## tetragonal In₄Mn₂Sc [#139]
MS-B86bl results
density of states within about 0.2 eV of the Fermi energy: 0.672 states/eV per atom
spin polarization near EF: -18.61 %
maximum local spin moment: 3.664 μB

## Cu3AgGa2Al2Te8 [C2], +0.8% biaxial strain in the (001) plane
HSE06 results
calculated lowest direct bandgap: 0.944 eV
strain-induced change in total energy: 1.883 meV per atom
⟨σ∥⟩ (tension positive): -0.231 GPa

## orthorhombic CdF₆Zr [#67]
PBEsol results
remark: doubtful: two programs disagree under PBEsol
calculated band gap: 4.92 eV

## orthorhombic BrHf₂IN₂ [#25]
rev-vdW-DF2 results
remark: doubtful
harmonic average of the effective mass of holes over crystal directions: 0.412 m_e

## triclinic CH₃F₂NOS [#2], pressurized to 0.5 GPa
HSE06+D3(BJ) results
calculated lowest direct bandgap: 6.842 eV

## orthorhombic O₄Sr₃Zn [#38]
MACE-MPA-0 (machine-learned potential) results
frequency of the lowest Γ-point optical mode (negative values denote imaginary frequencies): -76.27 cm^-1

## CsTlZn2P2 [P-3m1]
MS-B86bl results
calculated band gap: 0.57 eV

## AuSn2Bi [P4/mmm]
TM results
density of states within about 0.2 eV of the Fermi energy: 0.484 states/eV per atom
avg. Fermi velocity vF: 10.01 10⁵ m/s

## monoclinic CoCuInSb [#10]
HSE06 results
density of states within about 0.2 eV of the Fermi energy: 0.282 states/eV per atom

## triclinic Cd₄HgS₆Zn [#1]
B3LYP results
calculated lowest direct bandgap: 2.194 eV

## A15 Cr₃Ru
r2SCAN results
formation enthalpy: 0.31 eV/atom

## orthorhombic AsGaInP [#25], pressurized to 0.5 GPa
GW (G0W0 from HSE06) results
calculated band gap: 1.40 eV